BaSc₃O₅ in Cmcm, (110) facet
functional: r2SCAN
surface energy: 0.85 J/m2

Bi₂O₂(SO₄) in C2/c, (20-1) facet
functional: r2SCAN
surface energy: 0.48 J/m2

ZrAl₂ in Fd-3m, (110) facet
functional: r2SCAN
surface energy: 1.78 J/m2

Y₃As₂O in P4/nmm, (210) facet
functional: r2SCAN
surface energy: 0.89 J/m2

Ti₆Ge₅ in Ibam, (101) facet
functional: r2SCAN
surface energy: 1.69 J/m2

RbScAl₄CSe₆ in F-43m, (111) facet
functional: r2SCAN+rVV10
surface energy: 0.98 J/m2

SrCaHf₂O₆ in P4₂mc, (101) facet
functional: r2SCAN+rVV10
surface energy: 1.67 J/m2

RbCu₃Te₂ in P-3m1, (01-13) facet
functional: r2SCAN
surface energy: 0.24 J/m2

Pd₄Sb in C2/m, (11-1) facet
functional: r2SCAN
surface energy: 1.25 J/m2

Zr₆Pb₃C₄ in P-6m2, (0001) facet
functional: PBEsol
surface energy: 0.42 J/m2

La6AgSb5 in C2/m, (10-1) surface
functional: r2SCAN
surface energy: 0.56 J/m2

Zr₂W₃Re in Pmma, (111) facet
functional: r2SCAN
surface energy: 3.28 J/m2

Sc₄N₃Br in P6₃/mmc, (0001) facet
functional: r2SCAN
surface energy: 0.30 J/m2

KNbO₂ in R-3m, (10-17) facet
functional: r2SCAN
remark: perhaps lowered by a distortion
surface energy: 0.31 J/m2

Cu₃Mn₂Ta₂O₁₂ in Pn-3, (201) facet
functional: r2SCAN+U
surface energy: 1.57 J/m2

AgPbZn2(AsO4)3 in C2/c, (010) surface
functional: r2SCAN
surface energy: 0.61 J/m2

LaY₂B₆ in R-3m, (12-32) facet
functional: r2SCAN
surface energy: 1.48 J/m2

TaNb in Cmmm, (221) surface
functional: r2SCAN
surface energy: 2.67 J/m2

CaSc₂ThHfN₅ in Cm, (201) facet
functional: r2SCAN
surface energy: 1.32 J/m2

SrLaScGeO₆ in R3, (01-15) facet
functional: r2SCAN
surface energy: 1.25 J/m2

MgNiIr5CdB2 in Cmmm, (110) surface, no spin
functional: r2SCAN+U
surface energy: 1.94 J/m2

Na₂Zr₇N₁₀ in P2₁/m, (001) facet
functional: r2SCAN
surface energy: 0.98 J/m2

Sr₂BiAlS₅ in Pnma, (010) facet
functional: r2SCAN+rVV10
surface energy: 0.52 J/m2

Zn₂Mn₃O₈ in P4₃32, (110) facet
functional: r2SCAN
surface energy: 0.95 J/m2